TaMo3Se2S4Te2 (Cm) was studied in rev-vdW-DF2 (remark: doubtful: it includes the strain energy of another functional's geometry), where its mixing energy relative to TaMo3Se6Te2 and TaMo3S6Te2 in the Cm structure equals -9.763 meV/atom.
TaMo3Se4S2Te2 (Cm) was studied in rev-vdW-DF2 (remark: doubtful: it includes the strain energy of another functional's geometry), where its mixing energy relative to TaMo3Se6Te2 and TaMo3S6Te2 in the Cm structure equals 0.985 meV/atom.